We ran r2SCAN+rVV10 with HSE06 band edges on the TiO₂ (110) [P4₂/mnm]/tetragonal ScVO₄ (100) heterointerface and found that its valence band discontinuity ΔEv (positive if higher in TiO₂) is 0.680 eV and its conduction band discontinuity ΔEc (positive if higher in TiO₂) is -0.0847 eV.

We ran r²SCAN on a Ta₃W electrode on a-ZrO₂ (remark: a learned potential made the glass; this method failed a lab check: effective work function on HfO₂) and found that its effective work function is 3.91 eV.

When Pm-3m SrTiO3(100) on F-43m SiC(100), fit 2 is calculated with r2SCAN+rVV10 with HSE06 band edges, the valence band discontinuity ΔEv (positive if higher in SrTiO₃) is -1.96 eV and the conduction band discontinuity ΔEc (positive if higher in SrTiO₃) is -0.847 eV.

We ran r2SCAN+rVV10 with HSE06 band edges on the hexagonal GaN (0001)B/hexagonal MoS₂ (0001) heterointerface, coincidence cell 2 and found that its valence band discontinuity ΔEv (positive if higher in GaN) is 0.425 eV and its conduction band discontinuity ΔEc (positive if higher in GaN) is 2.18 eV.

We ran a dielectric-dependent hybrid + SOC on the Sr₀.₅Ca₀.₅Hf₀.₂₅Sn₀.₇₅O₃/LaScO₃ heterojunction grown on BaSn₀.₅Ge₀.₅O₃(001) and found that its valence band discontinuity ΔEv (positive if higher in Sr₀.₅Ca₀.₅Hf₀.₂₅Sn₀.₇₅O₃) is -0.697 eV, its theoretical band gap Eg of Sr₀.₅Ca₀.₅Hf₀.₂₅Sn₀.₇₅O₃ is 5.42 eV and its theoretical band gap Eg of LaScO₃ is 6.18 eV.

When the rhombohedral LaSb₅O₁₂ (101̄4)/tetragonal CuGaS₂ (110) heterointerface is calculated with r2SCAN+rVV10 with HSE06 band edges, the valence band discontinuity ΔEv (positive if higher in LaSb₅O₁₂) is -0.890 eV and the conduction band discontinuity ΔEc (positive if higher in LaSb₅O₁₂) is 1.63 eV.

We ran r2SCAN+rVV10 with HSE06 band edges on single-layer WSSe (Se side down)/Al (111) (remark: this method failed a lab check: a barrier's change between two contacts, against spectra) and found that its barrier height ΦBn is 0.883 eV and its barrier height ΦBp is 1.05 eV.

When fcc Au (111) on a trigonal CaCd₂P₂ (101̄1) substrate, coincidence cell 3 is calculated with r2SCAN+rVV10 with HSE06 band edges (remark: this method failed a lab check: a barrier's change between two metals on one substrate), the barrier height ΦBn is 0.946 eV and the barrier height ΦBp is 0.672 eV.

We ran r2SCAN+rVV10 with HSE06 band edges on a PtTe₂/PtSSe van der Waals heterostructure and found that its conduction band discontinuity ΔEc (positive if higher in PtTe₂) is -0.0635 eV.

We ran r2SCAN+rVV10 on a cubic CoSi (110)/tetragonal BaZrN₂ (001) junction, coincidence cell 2 and found that its shortest nearest-neighbor distance across the interface is 1.78 angstrom and its dipole potential step across the interface is 4.08 eV.

When a CdBr₂/SnSe₂ van der Waals heterostructure is calculated with r2SCAN+rVV10 with HSE06 band edges (remark: this method failed a lab check: barrier for holes), the valence band discontinuity ΔEv (positive if higher in SnSe₂) is 1.41 eV.

When a kagome CoSn (101̄0)/orthorhombic GeAsSe (001) junction is calculated with r2SCAN+rVV10, the shortest nearest-neighbor distance across the interface is 2.25 angstrom and the dipole potential step across the interface is -0.0769 eV.

We ran r2SCAN+rVV10 with HSE06 band edges on bcc W (110) on an orthorhombic GeS (100) substrate, coincidence cell 2 (remark: this method failed a lab check: a barrier's change between two metals on one substrate) and found that its barrier height ΦBn is 0.587 eV and its barrier height ΦBp is 1.10 eV.

We ran r²SCAN on Ca2Ga2Se2S3 (P-3m1) and found that its formation energy per atom is -1.5 eV/atom.

When a W (110) coating on ZrSiO₄ (101) is calculated with r2SCAN+rVV10, the interfacial separation is 2.16 angstrom.

We ran r2SCAN+rVV10 with HSE06 band edges on the tetragonal MgF₂ (100)/cubic SrMnO₃ (110) heterointerface and found that its valence band discontinuity ΔEv (positive if higher in MgF₂) is -3.08 eV and its conduction band discontinuity ΔEc (positive if higher in MgF₂) is 4.60 eV.

We ran r2SCAN+rVV10 on P42/mnm Ti2N(111) on Fm-3m Au(100) and found that its work of interfacial separation is 3.75 J m-2, its shortest nearest-neighbor distance across the interface is 2.42 angstrom and its work function difference (Ti₂N minus Au) is -0.887 eV.

We ran r2SCAN+rVV10 on a Zn (0001) coating on Sr-terminated SrHfO₃ (101) and found that its interfacial separation is 2.66 angstrom.

When a rhombohedral NiCl₂ (0001)/cubic Si (111) junction is calculated with r2SCAN+rVV10, the shortest nearest-neighbor distance across the interface is 3.35 angstrom.

When a bcc Ta (110)/cubic ZrO₂ (110) junction, coincidence cell 3 is calculated with r2SCAN+rVV10, the shortest nearest-neighbor distance across the interface is 1.96 angstrom and the dipole potential step across the interface is 2.36 eV.

When an α-Pt₂Si (100)/tetragonal KAlF₄ (102) junction is calculated with r2SCAN+rVV10, the shortest nearest-neighbor distance across the interface is 2.39 angstrom and the dipole potential step across the interface is 1.11 eV.

We ran r2SCAN+rVV10 on a cubic V₃Sb (100)/tetragonal Fe₂B (001) junction and found that its work of interfacial separation is 4.45 J m-2, its shortest nearest-neighbor distance across the interface is 2.14 angstrom and its work function difference (V₃Sb minus Fe₂B) is -1.80 eV.

We ran r2SCAN+rVV10 on Fm-3m NaBr(110) on I-42d CuInSe2(110) and found that its work of interfacial separation is 0.579 J m-2, its shortest nearest-neighbor distance across the interface is 2.74 angstrom and its dipole potential step across the interface is -1.07 eV.

When the rhombohedral Cs₂O (0001)/cubic GaAs (111)A heterointerface, coincidence cell 2 is calculated with r2SCAN+rVV10 with HSE06 band edges, the valence band discontinuity ΔEv (positive if higher in Cs₂O) is 0.573 eV and the conduction band discontinuity ΔEc (positive if higher in Cs₂O) is 1.53 eV.

When a monoclinic La₂Si₂O₇ (001)/orthorhombic LaAsTe (100) junction is calculated with r2SCAN+rVV10, the work of interfacial separation is 1.03 J m-2, the shortest nearest-neighbor distance across the interface is 2.36 angstrom and the dipole potential step across the interface is 1.49 eV.

We ran r2SCAN+rVV10 on a cubic YSe (100)/monoclinic Y₂SiO₅ (101̄) junction (remark: this method failed a lab check: work of separation) and found that its work of interfacial separation is 0.831 J m-2.

When Zr₁₀Ga₃Sb₃ (No. 189) is calculated with r²SCAN, the mean atomic volume is 21 Å³ per atom.

We ran r2SCAN+rVV10 on a cubic IrP₃ (110)/cubic BaZrO₃ (110) junction, coincidence cell 2 and found that its work of interfacial separation is 1.48 J m-2, its shortest nearest-neighbor distance across the interface is 1.64 angstrom and its dipole potential step across the interface is 1.13 eV.

We ran r2SCAN+rVV10 on Pm-3m ScPt(110) on C2/m CuAl(001) and found that its work of interfacial separation is 2.66 J m-2, its shortest nearest-neighbor distance across the interface is 2.43 angstrom and its work function difference (ScPt minus CuAl) is -0.796 eV.

We ran r2SCAN+rVV10 on a C15 YNi₂ (100)/orthorhombic TiSi (210) junction and found that its work of interfacial separation is 3.23 J m-2, its shortest nearest-neighbor distance across the interface is 2.26 angstrom and its work function difference (YNi₂ minus TiSi) is -0.468 eV.

We ran r2SCAN+rVV10 on a tetragonal InGaSb₂ (100) [zincblende (110)]/orthorhombic GeSe (100) junction and found that its work of interfacial separation is 0.326 J m-2, its shortest nearest-neighbor distance across the interface is 3.04 angstrom and its dipole potential step across the interface is -0.198 eV.

We ran HSE06 + SOC on Hg0.375Cd0.125Mg0.5Te/Cd0.875Mg0.125Te on CdTe(001) and found that its conduction band discontinuity ΔEc (positive if higher in Cd₀.₈₇₅Mg₀.₁₂₅Te) is 0.158 eV, its valence band discontinuity ΔEv (positive if higher in Hg₀.₃₇₅Cd₀.₁₂₅Mg₀.₅Te) is -0.0226 eV, its theoretical band gap Eg of Hg₀.₃₇₅Cd₀.₁₂₅Mg₀.₅Te is 1.31 eV and its theoretical band gap Eg of Cd₀.₈₇₅Mg₀.₁₂₅Te is 1.45 eV.